{"formula": "Ba2SrPbSe4", "sg": "P2/m", "case": "+2.25% biaxial strain in the (001) plane", "xc": "HSE", "calculated energy gap [eV]": 2.83}
{"formula": "monoclinic indium aluminum telluride (InAlTe3)", "sg": "#11", "case": "+3.6% [010]/[001] shear strain", "xc": "rVV10", "calculated energy gap [eV]": 0.32}
{"formula": "tetragonal intermetallic Y3Ga", "sg": "#123", "xc": "r²SCAN", "calculated energy gap [eV]": 0.00}
{"formula": "Sc5Al2N7", "sg": "R-3m", "case": "+1.5% biaxial strain in the (0001) plane, other dimensions held", "xc": "HSE", "calculated energy gap [eV]": 1.33}
{"formula": "hexagonal thorium thallium indium fluoride (ThTlInF6)", "sg": "#174", "xc": "DD-r²SCANH", "calculated energy gap [eV]": 4.45}
{"formula": "LiAgGa2Te4", "sg": "I-4", "case": "+1.2% uniaxial strain along [110]", "xc": "GGA-PBEsol", "calculated energy gap [eV]": 1.02}
{"formula": "monoclinic palladium indium fluoride (Pd2InF8)", "sg": "#12", "xc": "LDA", "calculated energy gap [eV]": 0.00}
{"formula": "tetragonal NaLiTeO4", "sg": "#82", "case": "+0.8% [110] uniaxial strain", "xc": "GW (G0W0@HSE06)", "calculated energy gap [eV]": 6.87}
{"formula": "hexagonal intermetallic LaAuAl", "sg": "#189", "xc": "r²SCAN", "calculated energy gap [eV]": 0.00}
{"formula": "orthorhombic intermetallic AgAl7", "sg": "#47", "xc": "HSE12s", "calculated energy gap [eV]": 0.00}
{"formula": "Mg2Be2SSe3", "sg": "P3m1", "xc": "B3LYP", "calculated energy gap [eV]": 4.46}
{"formula": "tetragonal gold gallium telluride (AuGaTe2)", "sg": "#122", "xc": "HSE", "calculated energy gap [eV]": 0.27}
{"formula": "rhombohedral intermetallic PtIn", "sg": "#166", "xc": "HSE", "calculated energy gap [eV]": 0.00}
{"formula": "LaBiGa2O6", "sg": "Imm2", "case": "on the lattice of LaBiAl2O6", "xc": "WC", "calculated energy gap [eV]": 2.86}
{"formula": "tetragonal intermetallic CaLu2Au3", "sg": "#123", "xc": "HSE", "calculated energy gap [eV]": 0.00}
{"formula": "Cu4Zn2Al", "sg": "I4/mmm", "xc": "HISS+SOC", "calculated energy gap [eV]": 0.00}
{"formula": "monoclinic intermetallic MgPd2Ag", "sg": "#12", "xc": "HSE", "calculated energy gap [eV]": 0.00}
{"formula": "TiCuAl6", "sg": "P4/mmm", "xc": "GGA-PBEsol", "calculated energy gap [eV]": 0.00}
{"formula": "GeSi2", "sg": "Imm2", "xc": "HSE", "calculated energy gap [eV]": 1.07}
{"formula": "YScInN3", "sg": "Imm2", "case": "-1% biaxial strain in the (001) plane", "xc": "HSE", "calculated energy gap [eV]": 2.23}
{"formula": "monoclinic ordered Al0.5In1.5SiS", "sg": "#5", "xc": "HSE", "calculated energy gap [eV]": 1.61}
{"formula": "cubic intermetallic SrMgAgBi", "sg": "#216", "xc": "HSE", "remark": "doubtful", "calculated energy gap [eV]": 0.38}
{"formula": "Hf2ZrTi3N6", "sg": "C2/m", "case": "+1.6% uniaxial strain along [100], other dimensions held", "xc": "rev-vdW-DF2", "calculated energy gap [eV]": 0.00}
{"formula": "tetragonal intermetallic AgGaZn5", "sg": "#123", "xc": "rev-vdW-DF2", "calculated energy gap [eV]": 0.00}
{"formula": "YBiO2I2", "sg": "P4mm", "case": "+1% biaxial strain in the (001) plane", "xc": "evGW@r²SCAN", "calculated energy gap [eV]": 3.43}
{"formula": "tetragonal intermetallic Rh2PtIn", "sg": "#139", "xc": "HSE", "calculated energy gap [eV]": 0.00}
{"formula": "hexagonal intermetallic ZrNi2Cu3", "sg": "#191", "case": "lattice parameters set to ZrNi2Zn3 values", "xc": "GGA-PBEsol", "calculated energy gap [eV]": 0.00}
{"formula": "monoclinic intermetallic Ru2CoNi2", "sg": "#12", "xc": "r²SCAN", "calculated energy gap [eV]": 0.00}
{"formula": "Ge2Si", "sg": "P3m1", "case": "-2.25% biaxial strain in the (0001) plane", "xc": "GW (G0W0@HSE06)", "calculated energy gap [eV]": 0.90}
{"formula": "rhombohedral K2MgC2O6", "sg": "#166", "xc": "r²SCAN", "calculated energy gap [eV]": 4.79}
{"formula": "rhombohedral ordered Sr0.5Ca0.5S0.5Se0.5", "sg": "#160", "xc": "r²SCAN", "calculated energy gap [eV]": 2.63}
{"formula": "ScInN2", "sg": "P4/nmm", "case": "-1.5% biaxial strain in the (001) plane", "xc": "HSE", "calculated energy gap [eV]": 1.48}